Task: estimate the HSE06 result for a regular Ge-Ge bond with added NH near the interface of nitrided GeO2 on Ge(001) (1.1 Å into the Ge from interface 2) (remark: one site in one model; a metastable level; a lower structure may be missing; a nearby site is lower; a lower state of another sort isn't counted; its rebonding leaves an atom further out short of a bond; this method missed its lab check).
Answer: E_t − E_v (+2/+1), Ge 0.17 eV